Calculated properties

hybrid DFT (HSE06) gives TaNiCo4 (F-43m) (on the lattice of TaIrCo4) (remark: doubtful: the cells may be in different spin or electronic states, so their differences needn't come from the stated change) a density of states within about 0.2 eV of the Fermi level of 0.257 states/eV per atom, a spin polarisation near the Fermi level of -7.03 % and a largest spin moment on one atom of 1.909 μB.
hybrid DFT (HSE06) gives BaEuCu₂Se₂F₂ (P4mm) (under biaxial strain of +2% in the (001) plane, other dimensions fixed) a magnetic moment of 0.88 μB per atom.